DFT results

| crystal | symmetry | system | theory | remark | result | measured |
|---|---|---|---|---|---|---|
| intermetallic ZrNb₂Mo₂(001) surface | Cmcm | film thickness 7.0 Å | HSE03 | - | work function 4.68 eV | - |
| intermetallic MnCoPtAl | F4̄3m | - | DFT (r2SCAN) | - | DOS near E_F (about ±0.2 eV) 0.220 states/eV per atom; mean magnitude of the group velocity on the Fermi surface 7.632 10⁵ m/s; spin polarization ratio near the Fermi energy 69.12 %; largest single-site spin moment (m_max) 3.620 Bohr magnetons | - |
| strontium aluminum sulfide SrAl₂S₄ | Cccm | Zn on the Al site, 1 of 12 replaced | DFT-PBEsol | - | substitution energy E_sub 2.64 eV | - |
| Ag₂V₃S₆Te | P6̄2m | - | DFT (LDA) | doubtful: it includes the strain energy of another functional's geometry | formation enthalpy -0.93 eV per atom | - |
| B20 CoSi | P2₁3 | - | PBEsol+SOC | - | calculated energy of the lowest unoccupied state relative to the highest occupied state 0.000 eV | - |
| rock-salt MgSe | Fm-3m | Ag substituting for Mg, 1 in 27 | DFT (r2SCAN) | - | calculated widest DOS gap near the Fermi level E_F 2.121 eV; calculated energy of the lowest unoccupied state relative to the highest occupied state 0.000 eV | undoped MgSe (zinc blende, F-43m): band gap = 4.05 eV (300 K) |
| Zr10FeSb5 | C2 | Sc substituting for Zr (6-fold site), 1 in 20 | HSE12s | doubtful: the cells may be in different spin or electronic states, so their differences needn't come from the stated change | spin polarization ratio near the Fermi energy -5.56 %; net spin magnetic moment per cell 5.435 Bohr magnetons | - |
| RbMnP | P4/nmm | (100) surface, 13.4 Å film | DFT (LDA) | doubtful: it includes the strain energy of another functional's geometry | surface energy σ 0.84 J/m2 | - |
| intermetallic DyNiIn₂(010) surface | Cmcm | film thickness 10.2 Å | MACE-MPA-0 (machine-learned potential) | - | surface energy σ 0.91 J/m2 | - |
| yttrium copper selenide Y₂CuSe | Cmcm | (100) surface, film thickness 3.9 Å | r2SCAN+D3(BJ) | - | work function 2.81 eV | - |
| intermetallic Ti₆PdAu | Pm3̄ | neutral Pd vacancy, 32-atom simulation cell, with respect to the elemental phases | AM05 | doubtful: it includes the strain energy of another functional's geometry | formation energy E_f 4.22 eV | - |
| Fr₂AsOF₅ | I4mm | - | PET-MAD-S 1.6 (machine-learned potential) | - | volume per atom 21.1 Å³/atom | - |
| InAl₂Ga₂BP₆ | Cm | - | HSEsol | doubtful: it includes the strain energy of another functional's geometry | energy of mixing ΔE_mix (reference states: InGa₄BP₆ and InAl₄BP₆, both in space group Cm) 0.975 meV atom⁻¹ | - |
| ruthenium gallium fluoride RuGaF₆ | R3̄ | neutral interstitial Cu, periodic cell with 32 atoms | rev-vdW-DF2+U | - | net spin magnetic moment per cell 3 Bohr magnetons; largest single-site spin moment (m_max) 0.653 Bohr magnetons | - |
| SrScPt2In | I-4m2 | Zr substituting for Sc, 1 in 5 | DFT-PBEsol | - | substitution energy E_sub 0.48 eV | - |
| Ni3CuAl6 | P3m1 | Ga substituting for Al (site 1 of 6), 16.7% Ga | DFT (LDA) | - | DOS near E_F (about ±0.4 eV) 0.221 states/eV per atom | - |